First-principles data

| crystal | symmetry | theory | σ_abs/V for a small spherical nanoparticle in water at λ = 400–700 nm [μm²/μm³] | σ_abs/V for a small spherical nanoparticle in water at λ = 700–1350 nm [μm²/μm³] |
|---|---|---|---|---|
| ordered Zr0.2Ti0.8Mn | P4/mmm | DFT (r2SCAN) | 14 | 6.4 |